Simulation summary

| formula | symmetry | theory | average net Bader charge per Ti atom [e] | average net Bader charge per Ga atom [e] | average net Bader charge per C atom [e] | average net Bader charge per P atom [e] |
|---|---|---|---|---|---|---|
| C2 Ga1 P1 Ti4 | P-6m2 | r²SCAN | 1.58 | -0.96 | -2.02 | -1.31 |